We ran r²SCAN+SOC on cubic Cu3V (Pm-3m) (on the lattice of VIr3) and found that its DOS within ~0.2 eV of E_F is 0.553 states/eV per atom, its maximum atom-resolved spin moment is 2.450 μ_B and its largest absolute orbital contribution to an atom's magnetic moment is 0.015 μ_B.